First-principles data

Task: estimate the revPBE result for Ta2WPtSi2Ge2 (Pm, #6) (remark: doubtful: it includes the strain energy of another functional's geometry).
Answer: Ta2WPtSi4–Ta2WPtGe4 mixing energy (Pm endmembers as reference) 18.59 meV atom⁻¹